DFT results

formula	system	method	remark	Fermi-referenced W 4f7/2 XPS binding energy calibrated to a single measured peak [eV]	binding energy offset of the tungsten 4f7/2 photoemission peak from the substrate's own peak [eV]
bare W(110)	surface W atom (bonded to 10 W, and to C of the adsorbate; 0.1 Å above the adsorbate-free surface's top heavy atom; one of 2 alike) beside the adsorbed product of the step CoCp(CO)2 → Co(C5H5)(CO)* + CO*, coverage 0.88 per nm²	PBEsol ΔSCF on r2SCAN+rVV10 geometries	its lab check passed, but had no case like this; the product may have lower forms	31.19	-0.20